## tetragonal NiRh4ZnAl2 [P4/mmm, #123]
r²SCAN results
energy of formation: -0.7 eV per atom

## HfZr8 [I4/mmm]
r²SCAN results
interband ε2 (3 eV): 16
interband ε2 (5 eV): 7.1

## orthorhombic Sc3Cu [Cmcm, #63]
r²SCAN results
plasma frequency: 2.33 eV
rms Fermi velocity: 2.24 ×10⁵ m/s
resistivity times mean free path: 22.4 ×10⁻¹⁶ Ω m²
lowest plasma frequency: 1.79 eV
highest plasma frequency: 2.93 eV
resistivity times mean free path along best axis: 15.1 ×10⁻¹⁶ Ω m²

## trigonal KSrBiCl6 [P-31c, #163]
r2SCAN+rVV10 results
electrons per atom (filled shells, K 3p): 6.0
band centre from the valence band top (filled shells, K 3p): -11.30 eV
electrons per atom (filled shells, Bi 6s): 2.0
band centre from the valence band top (filled shells, Bi 6s): -8.51 eV
electrons per atom (filled shells, Bi 6p): 1.8
electrons per atom (filled shells, Cl 3p): 5.6

## CaPd5In7 [Imm2]
r²SCAN results
field gradient Vzz (Ca): 0.75 ×10²¹ V/m²
field gradient's asymmetry (Ca): 0.72
quadrupole coupling size (Ca): 0.741 MHz
highest NQR line (Ca): 0.150 MHz

## tetragonal YNi6Si6 [P-4b2, #117]
r²SCAN results
mean Bader basin volume (Y): 14.3 Å³
mean Bader basin volume (Ni): 12.5 Å³
mean Bader basin volume (Si): 12.3 Å³

## SrRh2F11 [I4/mcm]
HSE06 results
calculated least direct gap: 0.54 eV

## tetragonal Ca2NiPdN [P4/mmm, #123]
r²SCAN results
plasma frequency: 3.35 eV
rms Fermi velocity: 4.68 ×10⁵ m/s
resistivity times mean free path: 20.9 ×10⁻¹⁶ Ω m²
lowest plasma frequency: 1.29 eV
highest plasma frequency: 5.51 eV
resistivity times mean free path along best axis: 7.79 ×10⁻¹⁶ Ω m²

## monoclinic Rb2Ga2Sb2Se [C2/m, #12]
r2SCAN+rVV10 results
electrons per atom (filled shells, Rb 4p): 6.0
band centre from the valence band top (filled shells, Rb 4p): -11.65 eV
electrons per atom (filled shells, Ga 4s): 1.1
band centre from the valence band top (filled shells, Ga 4s): -6.56 eV
electrons per atom (filled shells, Ga 4p): 1.9
electrons per atom (filled shells, Sb 5s): 1.6

## orthorhombic La2Cu3Ga [Fmmm, #69]
r²SCAN results
absorption of a small sphere in water (400 to 700 nm): 28 μm²/μm³
absorption of a small sphere in water (700 to 1350 nm): 4.2 μm²/μm³

## orthorhombic Pt5Ga [Cmmm, #65]
r²SCAN results
plasma frequency: 4.62 eV
rms Fermi velocity: 3.83 ×10⁵ m/s
resistivity times mean free path: 10.2 ×10⁻¹⁶ Ω m²
lowest plasma frequency: 4.07 eV
highest plasma frequency: 5.13 eV
resistivity times mean free path along best axis: 8.50 ×10⁻¹⁶ Ω m²

## monoclinic KTlBeF6 [P21/m, #11]
r²SCAN results
hole mass (along b): 7.8 m_e
hole mass (at 7° from a): 8.6 m_e
hole mass (at 7° from the normal to the ab plane): 20 m_e